## monoclinic ZrO2 (space group P21/c), Be on Zr's site, charge -1, spin 1/2, about C1 symmetry, nucleus: Zr with 7 O at 2.04 to 2.27 Å, 2.27 Å from the atom with the most spin
HSE06 results
remark: this charge is never the stable one; the isotropic part lacks core polarization
axial ⁹¹Zr hyperfine coupling b (A∥ = a + 2b): 0.52 MHz